r2SCAN+rVV10 gives CsSb<sub>2</sub>ClF<sub>6</sub> in Cm, no. 8 a calculated direct band gap of 4.39 eV.
DFT (r2SCAN) predicts that YRu2Ga2B in P4/mmm has a phonon-limited electrical resistivity at room temperature in the lowest-resistivity direction of 25.26 μΩ-cm.
r2SCAN+rVV10 gives K<sub>2</sub>Ag<sub>3</sub>BH<sub>4</sub> in P3m1, no. 156 a calculated density of 3.78 g/cm3, an E<sub>coh</sub> of 2.92 eV/atom and a density of states at the Fermi level of 0.161 per eV per atom.
DFT (r2SCAN) predicts that LiCuCl<sub>2</sub> in R-3m, no. 166 has a volume per atom of 20.8 Å3/atom.
DFT (r2SCAN) gives SrB<sub>2</sub>Se<sub>2</sub>S<sub>2</sub> in Cc, no. 9 a volume per atom of 24.2 Å3/atom.
HSE06+D3 gives ordered BiInTe<sub>0.5</sub>Se<sub>2.5</sub> in R3m, no. 160 a calculated energy band gap of 0.86 eV.
hybrid DFT (HSE06) predicts that L-SbOF in Pnma has a calculated direct band gap of 4.54 eV.
r2SCAN, from the optical spectrum predicts that Li2PtP in P63/mmc (wavelength: 633, thickness: 10) has a plasma frequency ω<sub>p</sub> of the free electrons of 5.79 eV.